Simulation summary

compound; symmetry; system; method; remark; calculated band gap [eV]
LiCl (lithium chloride); -; (110)-oriented film, ~12 Å thick; DFT-HSE06; -; 5.06
monoclinic Sn3Se3S; No. 11; -; HISS; doubtful: the gap is so narrow that the bands may be crossed or inverted; 0.14